crystal & case & functional & remark & result \\
\hline
the aqueous cleavage of the Ta-O bond of TaO(OH)2-OTaO(OH)2 (a cluster model of Ta2O5) by F⁻ & 1 further explicit water, etchant at 1 mol/L, a path on which the metal first binds the new group & ωB97M-V/C-PCM//B3LYP-D4 & this method missed its lab check; the metal has fewer neighbors than in many solids, so may react far more easily than its film; the metal may hold too few waters; with so few waters the barrier may be far off; ωB97M-V's barriers on metals are below measured ones; forms with a further bridge, which can be much lower, were left out & ΔG‡(25 °C, largest rise from reactants or any earlier minimum) 64.5 kJ mol⁻¹; log10 k (Eyring, per bond, k in s⁻¹, 25 °C, 1 M etchant) 1.5 \\
the aqueous oxidation of the Si-C bond of Si(OH)F2-CH2SiH3 (a cluster model of SiC or SiCO) by HO2⁻ & 3 further explicit waters, etchant at 1 mol/L, multistep oxidation & PBE0-D3(BJ)/SMD//B3LYP-D4 & this method missed its lab check; B3LYP-D4 and ωB97M-V disagree, so the saddle may be misplaced & overall free-energy barrier ΔG‡ (25 °C, largest climb from the reactants or any earlier minimum, even an off-pathway one) 98.5 kJ mol⁻¹; log10 k (Eyring, per bond, k in s⁻¹, 25 °C, 1 M etchant) -4.5 \\
cleavage of the Ge–Ge bond in the Ge cluster model Ge(OH)3-GeH3 by aqueous NH2O⁻ & 3 further explicit waters, etchant at 1 mol/L, associative path & r2SCAN-D4/SMD//B3LYP-D4 & this method missed its lab check; ωB97M-V's barriers for Ge and SiGe are far above those from measured etch rates & ΔG‡(25 °C, largest rise from reactants or any earlier minimum) 81.3 kJ mol⁻¹; log10 k (Eyring, per bond, k in s⁻¹, 25 °C, 1 M etchant) -1.5 \\
the aqueous cleavage of the Si-N bond of Si(NH2)3-NH2 (a cluster model of silicon nitride) by HF2⁻ & 1 further explicit water, etchant at 1 mol/L, an alternative to the lowest path found, associative path & DLPNO-CCSD(T)/CBS//B3LYP-D4 plus ωB97M-V/SMD solvation & this method missed its lab check; with so few waters the barrier may be far off; ωB97M-V's Si-N barriers are far below those from measured etch rates & ΔG‡(25 °C, largest rise from reactants or any earlier minimum) 64.5 kJ mol⁻¹ \\
HCl-assisted H2O2 oxidation of the Si-Si bond of the Si model cluster SiF3-SiH3 in aqueous solution & 3 further explicit waters, etchant at 1 mol/L, its parts already together, multistep oxidation & ωB97M-V/C-PCM//B3LYP-D4 & this method missed its lab check & ΔG‡(25 °C, largest rise from reactants or any earlier minimum) 73.1 kJ mol⁻¹; common logarithm of the transition-state theory (TST) rate per bond per second with 1 molar pre-associated etchant at 25 °C 0.0 \\
Al–O bond cleavage in AlCl2(H2O)-OAl(OH)2(H2O) (a cluster model of Al2O3) by H3PO4 in aqueous solution & 3 further explicit waters, etchant at 1 mol/L, a path on which the metal first binds the new group & ωB97M-V/SMD//B3LYP-D4 & this method missed its lab check; the metal has fewer neighbors than in many solids, so may react far more easily than its film; the metal may hold too few waters; ωB97M-V's barriers on metals are below measured ones; forms with a further bridge, which can be much lower, were left out & ΔG‡(25 °C, largest rise from reactants or any earlier minimum) 32.8 kJ mol⁻¹; log10 k (Eyring, per bond, k in s⁻¹, 25 °C, 1 M etchant) 7.0 \\
HF2⁻/NH4⁺-driven aqueous cleavage of the Si-N bond in the SiO_xN_y model cluster Si(OSiH3)(NH2)2-NHSiH3 & 3 further explicit waters, etchant at 1 mol/L, its parts already together, associative path & ωB97M-V/SMD//B3LYP-D4 & this method missed its lab check; probably overstates the barrier, as another protonated group would leave first; another path, with a much lower barrier, may be taken instead; ωB97M-V's Si-N barriers are far below those from measured etch rates & ΔG‡(25 °C, largest rise from reactants or any earlier minimum) 52.8 kJ mol⁻¹; common logarithm of the transition-state theory (TST) rate per bond per second with 1 molar pre-associated etchant at 25 °C 3.5 \\
H3PO4-facilitated water attack on cluster-modeled SiGe (SiH(GeH3)2-GeH3) with Si-Ge bond rupture in an aqueous medium & 3 further explicit waters, etchant at 1 mol/L, direct path with no adduct & ωB97M-V/SMD//B3LYP-D4 & this method missed its lab check; ωB97M-V's barriers for Ge and SiGe are far above those from measured etch rates & ΔG‡(25 °C, largest rise from reactants or any earlier minimum) 132.7 kJ mol⁻¹; log10 k (Eyring, per bond, k in s⁻¹, 25 °C, 1 M etchant) -10.4; log_10 of the per-bond second-order Eyring rate constant (M⁻¹ s⁻¹) at 25 °C in the dilute limit -10.4 \\
F⁻-assisted aqueous-phase H2O2 oxidation of Si-H in SiH3-H & 3 further explicit waters, etchant at 1 mol/L, its parts already together, an alternative to the lowest path found, multistep oxidation & ωB97M-V/SMD//B3LYP-D4 & this method missed its lab check & ΔG‡(25 °C, largest rise from reactants or any earlier minimum) 134.7 kJ mol⁻¹ \\
aqueous cleavage of the Si-O bond of SiH(SiH3)2-OH (a cluster model of silicon) by OH⁻ & 3 further explicit waters, etchant at 1 mol/L, associative path & r2SCAN-D4/SMD//B3LYP-D4 & this method missed its lab check & ΔG‡(25 °C, largest rise from reactants or any earlier minimum) 53.0 kJ mol⁻¹; log10 k (Eyring, per bond, k in s⁻¹, 25 °C, 1 M etchant) 3.5 \\
Si–O bond cleavage in Si(OH)2F-OSiH3 (a cluster model of SiO2) by HF2⁻ in aqueous solution & 4 further explicit waters, etchant at 1 mol/L, associative path & r2SCAN-D4/SMD//B3LYP-D4 & this method missed its lab check & ΔG‡(25 °C, largest rise from reactants or any earlier minimum) 24.4 kJ mol⁻¹; log10 k (Eyring, per bond, k in s⁻¹, 25 °C, 1 M etchant) 8.5 \\
reaction in which H2O2 in water oxidizes the indium–phosphorus bond of the InP model cluster In(OH)2(H2O)-PH2 & 1 further explicit water, etchant at 1 mol/L, multistep oxidation & ωB97M-V/SMD//B3LYP-D4 & this method missed its lab check; probably too high, as this functional overestimates saddles with a long O-O bond; the metal has fewer neighbors than in many solids, so may react far more easily than its film; the metal may hold too few waters; ωB97M-V's barriers on metals are below measured ones & ΔG‡(25 °C, largest rise from reactants or any earlier minimum) 122.1 kJ mol⁻¹; log10 k (Eyring, per bond, k in s⁻¹, 25 °C, 1 M etchant) -8.6 \\
aqueous Si(OH)3-F + OH⁻ reaction (Si-F bond broken) & 4 further explicit waters, etchant at 1 mol/L, an alternative to the lowest path found, associative path & DLPNO-CCSD(T)/CBS//B3LYP-D4 plus ωB97M-V/SMD solvation & this method missed its lab check & ΔG‡(25 °C, largest rise from reactants or any earlier minimum) 57.8 kJ mol⁻¹ \\
Ge-H cleavage, GeH2(GeH3)-H cluster for Ge, HF2⁻ with NH4⁺, aqueous & 3 further explicit waters, etchant at 1 mol/L, its parts already together, direct path with no adduct & LC-ωPBE-D3(BJ)/SMD//B3LYP-D4 & this method missed its lab check; ωB97M-V's barriers for Ge and SiGe are far above those from measured etch rates & ΔG‡(25 °C, largest rise from reactants or any earlier minimum) 131.0 kJ mol⁻¹; common logarithm of the transition-state theory (TST) rate per bond per second with 1 molar pre-associated etchant at 25 °C -10.2 \\
aqueous oxidation of the Ge-H bond of Ge(GeH3)3-H (a cluster model of germanium) by H2O2 with F⁻ & 3 further explicit waters, etchant at 1 mol/L, its parts already together, one-step oxidation & LC-ωPBE-D3(BJ)/SMD//B3LYP-D4 & this method missed its lab check; B3LYP-D4 and ωB97M-V disagree, so the saddle may be misplaced; ωB97M-V's barriers for Ge and SiGe are far above those from measured etch rates & ΔG‡(25 °C, largest rise from reactants or any earlier minimum) 179.1 kJ mol⁻¹; common logarithm of the transition-state theory (TST) rate per bond per second with 1 molar pre-associated etchant at 25 °C -18.6 \\
water-induced Ge–O bond scission in aqueous GeH2(SiH3)-OH (a molecular model of SiGe) & 3 further explicit waters, in pure water, associative path & LC-ωPBE-D3(BJ)/SMD//B3LYP-D4 & this method missed its lab check & ΔG‡(25 °C, largest rise from reactants or any earlier minimum) 104.0 kJ mol⁻¹; base-10 logarithm of the per-bond Eyring rate (s⁻¹) in neat water at 25 °C -5.4 \\
oxidation of the Si-Si bond in the silicon cluster model SiH2(SiH3)-SiH3 by H2O2 in aqueous solution & 2 further explicit waters, etchant at 1 mol/L, an alternative to the lowest path found, multistep oxidation & LC-ωPBE-D3(BJ)/SMD//B3LYP-D4 & this method missed its lab check; a structure keeps a stray imaginary mode & ΔG‡(25 °C, largest rise from reactants or any earlier minimum) 139.9 kJ mol⁻¹ \\
the aqueous oxidation of the Si-Si bond of SiF3-SiF3 (a cluster model of silicon) by HO2⁻ & 3 further explicit waters, etchant at 1 mol/L, multistep oxidation & ωB97M-V/C-PCM//B3LYP-D4 & this method missed its lab check & ΔG‡(25 °C, largest rise from reactants or any earlier minimum) 34.5 kJ mol⁻¹; log10 k (Eyring, per bond, k in s⁻¹, 25 °C, 1 M etchant) 6.8 \\
the aqueous cleavage of the Si-N bond of Si(NH2)2(OH)-NHSiH3 (a cluster model of silicon nitride) by acid hydrolysis with H3O⁺ & 1 further explicit water, etchant at 1 mol/L, an alternative to the lowest path found, associative path & DLPNO-CCSD(T)/CBS//B3LYP-D4 plus ωB97M-V/SMD solvation & this method missed its lab check; with so few waters the barrier may be far off; ωB97M-V's Si-N barriers are far below those from measured etch rates & ΔG‡(25 °C, largest rise from reactants or any earlier minimum) 108.9 kJ mol⁻¹ \\
the aqueous cleavage of the Ti-O bond of Ti(OH)3-OTi(OH)3 (a cluster model of TiO2) by acid hydrolysis with H3O⁺ & 6 further explicit waters, etchant at 1 mol/L, hydrolysis & ωB97M-V/C-PCM//B3LYP-D4 & this method missed its lab check; the metal has fewer neighbors than in many solids, so may react far more easily than its film; the metal may hold too few waters; ωB97M-V's barriers on metals are below measured ones; forms with a further bridge, which can be much lower, were left out & ΔG‡(25 °C, largest rise from reactants or any earlier minimum) 55.1 kJ mol⁻¹; log10 k (Eyring, per bond, k in s⁻¹, 25 °C, 1 M etchant) 3.1 \\
Zr–O bond cleavage in the zirconium silicate cluster model Zr(OSiH3)2(OH)–OSiH3 by HF with H3O⁺ in aqueous solution & 3 further explicit waters, etchant at 1 mol/L, its parts already together, a second alternative to the lowest path found, a path on which the metal first binds the new group & LC-ωPBE-D3(BJ)/SMD//B3LYP-D4 & this method missed its lab check; the vibrations don't confirm a saddle; the metal has fewer neighbors than in many solids, so may react far more easily than its film; the metal may hold too few waters; ωB97M-V's barriers on metals are below measured ones; forms with a further bridge, which can be much lower, were left out & ΔG‡(25 °C, largest rise from reactants or any earlier minimum) 46.7 kJ mol⁻¹ \\
Si–O bond cleavage in Si(OSiH3)(OH)2-OH (a cluster model of SiO2) by H2F3⁻ in aqueous solution & 3 further explicit waters, etchant at 1 mol/L, associative path & ωB97M-V/SMD//B3LYP-D4 & this method missed its lab check & ΔG‡(25 °C, largest rise from reactants or any earlier minimum) 45.4 kJ mol⁻¹; log10 k (Eyring, per bond, k in s⁻¹, 25 °C, 1 M etchant) 4.8; log_10 of the per-bond second-order Eyring rate constant (M⁻¹ s⁻¹) at 25 °C in the dilute limit 4.8 \\
cleavage of the Si-N bond in Si(NH2)2(OH)-NHSiH3 (a Si3N4 model cluster) by aqueous F⁻ & 4 further explicit waters, etchant at 1 mol/L, associative path & ωB97M-V/C-PCM//B3LYP-D4 & this method missed its lab check; ωB97M-V's Si-N barriers are far below those from measured etch rates & ΔG‡(25 °C, largest rise from reactants or any earlier minimum) 66.9 kJ mol⁻¹; log10 k (Eyring, per bond, k in s⁻¹, 25 °C, 1 M etchant) 1.1 \\
aqueous oxidation of the Si-Si bond of SiH2(OH)-SiH2BH3⁻ (a cluster model of boron-doped silicon) by peracetic acid & 3 further explicit waters, etchant at 1 mol/L, an alternative to the lowest path found, multistep oxidation & ωB97M-V/SMD//B3LYP-D4 & this method missed its lab check & ΔG‡(25 °C, largest rise from reactants or any earlier minimum) 97.9 kJ mol⁻¹ \\
Si-H bond cleavage of cluster Si(GeH3)3-H (SiGe model) by HF2⁻(aq) with NH4⁺(aq) & 3 further explicit waters, etchant at 1 mol/L, its parts already together, associative path & PBE0-D3(BJ)/SMD//B3LYP-D4 & this method missed its lab check & ΔG‡(25 °C, largest rise from reactants or any earlier minimum) 87.1 kJ mol⁻¹; common logarithm of the transition-state theory (TST) rate per bond per second with 1 molar pre-associated etchant at 25 °C -2.5 \\
splitting of the silicon model compound SiH2(SiH3)-SiH3 at the Si-Si bond by the HF2⁻ anion in water & 4 further explicit waters, etchant at 1 mol/L, an alternative to the lowest path found, direct path with no adduct & PBE0-D3(BJ)/SMD//B3LYP-D4 & this method missed its lab check & ΔG‡(25 °C, largest rise from reactants or any earlier minimum) 107.4 kJ mol⁻¹ \\
Ge–Ge bond cleavage by water in the Ge cluster model Ge(GeH3)(OH)F-GeH3 in the aqueous phase & 3 further explicit waters, in pure water, associative path & ωB97M-V/C-PCM//B3LYP-D4 & this method missed its lab check; ωB97M-V's barriers for Ge and SiGe are far above those from measured etch rates & ΔG‡(25 °C, largest rise from reactants or any earlier minimum) 144.5 kJ mol⁻¹; base-10 logarithm of the per-bond Eyring rate (s⁻¹) in neat water at 25 °C -12.5 \\
wet-etch step in which aqueous NH2O⁻ breaks the SiHF-Si bond on a Si(100)-like edge of the H-capped Si10 cage & 3 further explicit waters, etchant at 1 mol/L, an alternative to the lowest path found, associative path & ωB97M-V/C-PCM//B3LYP-D4 & this method missed its lab check; rough, as a constrained structure stands in for a saddle & ΔG‡(25 °C, largest rise from reactants or any earlier minimum) 75.6 kJ mol⁻¹ \\
water-induced Si–O bond scission in aqueous Si(OH)F2-OSiH3 (a molecular model of SiO2) & 1 further explicit water, in pure water, an alternative to the lowest path found, associative path & PBE0-D3(BJ)/SMD//B3LYP-D4 & this method missed its lab check & ΔG‡(25 °C, largest rise from reactants or any earlier minimum) 65.3 kJ mol⁻¹ \\
H3PO4-facilitated water attack on cluster-modeled SiCN (SiF3-N(CH3)SiH3) with Si-N bond rupture in an aqueous medium & 3 further explicit waters, etchant at 1 mol/L, an alternative to the lowest path found, associative path & ωB97M-V/SMD//B3LYP-D4 & this method missed its lab check; rough, as a constrained structure stands in for a saddle; ωB97M-V's Si-N barriers are far below those from measured etch rates & ΔG‡(25 °C, largest rise from reactants or any earlier minimum) 55.0 kJ mol⁻¹ \\
the aqueous cleavage of the Sn-O bond of Sn(OH)3-OSn(OH)2CH3 (a cluster model of a tin-oxo resist) by HCl & 3 further explicit waters, etchant at 1 mol/L, its parts already together, a path on which the metal first binds the new group & ωB97M-V/C-PCM//B3LYP-D4 & this method missed its lab check; the metal has fewer neighbors than in many solids, so may react far more easily than its film; the metal may hold too few waters; ωB97M-V's barriers on metals are below measured ones; forms with a further bridge, which can be much lower, were left out & ΔG‡(25 °C, largest rise from reactants or any earlier minimum) 34.0 kJ mol⁻¹; common logarithm of the transition-state theory (TST) rate per bond per second with 1 molar pre-associated etchant at 25 °C 6.8 \\
Si-O bond-breaking step in wet etching of a silylated oxide or low-k film by aqueous HF2⁻ (cluster model Si(CH2CH2CF3)(CH3)2-OSiH3) & 3 further explicit waters, etchant at 1 mol/L, an alternative to the lowest path found, direct path with no adduct & ωB97M-V/C-PCM//B3LYP-D4 & this method missed its lab check & ΔG‡(25 °C, largest rise from reactants or any earlier minimum) 103.3 kJ mol⁻¹ \\